Calculated properties

Q: What does r²SCAN with spin-orbit coupling give for Rb$_3$HfBiS$_2$ (No. 44)?
A: The CBM spin splitting (r2SCAN) is 223 meV, the single-axis spin fraction at the valence band edge in r²SCAN is 100 %, the r2SCAN spin splitting at the valence band maximum is 4 meV, the Rashba parameter at the VBM (r2SCAN) is 0.16 eV Å and the valence-band-edge valley splitting calculated with r²SCAN is 0.000 meV.